At the rev-vdW-DF2 level, dissociation of adsorbed CH4 into CH3* and H* on the Al/Co-terminated (110) surface of CoAl at a CH3 precoverage of 7.7 nm⁻² (in-plane cell area 0.91 nm²) (remark: not checked against measurements; the program warned about an electronic state) shows a reaction energy (each species adsorbed separately) of 0.85 eV.